Calculated properties

Calculations on B on Si's site next to vanadium (V, which isn't a vacancy) on Si's site in 4H-SiC (P63mc) (4H polytype, charge -1, spin 1/2, on the hexagonal site of Si and the quasi-cubic site of Si, about C1 symmetry, nucleus: Si with 4 C at 1.87 to 1.90 Å, 3.2 Å from the atom with the most spin) with HSE (remark: the isotropic part lacks core polarization) yield a principal ²⁹Si hyperfine value (smallest in size) of -24.0 MHz, a principal ²⁹Si hyperfine value (middle in size) of -24.2 MHz and a principal ²⁹Si hyperfine value (largest in size) of -29.4 MHz.
With HSE, we obtain for Sn on Si's site next to Te on Si's site in diamond cubic Si (Fd-3m) (charge +1, spin 1/2, about C3v symmetry, nucleus: Si with 4 Si at 2.35 to 2.36 Å, 3.62 Å from the atom with the most spin, mean of 6 alike) (remark: probably depends on the cell's size; the isotropic part lacks core polarization) a principal ²⁹Si hyperfine value (smallest in size) of -8.85 MHz, a principal ²⁹Si hyperfine value (middle in size) of -9.61 MHz and a principal ²⁹Si hyperfine value (largest in size) of -10.6 MHz.